Simulation summary

Ti2AgAl3 in P3m1 by HSE (remark: doubtful: it includes the strain energy of another functional's geometry) -> E_form -0.1 eV atom⁻¹
HfMn in Fd-3m, Ta substituting for Hf, 1 in 12 by r²SCAN (remark: doubtful: the cells may be in different spin or electronic states, so their differences needn't come from the stated change) -> density of states within about 0.4 eV of the Fermi energy 0.884 states/eV per atom, total magnetization of the cell 5.193 μ_B
YRh2As2 in P4/nmm, (100) surface, 6.2 Å film by HSE (remark: doubtful: it includes the strain energy of another functional's geometry) -> surface formation energy 1.1 J m⁻²
Y5Ge3 in P63/mcm, substitutional zinc on the germanium site (Zn_Ge), substituted fraction x = 1/12 by GGA-PBEsol -> density of states within about 0.4 eV of the Fermi energy 0.717 states/eV per atom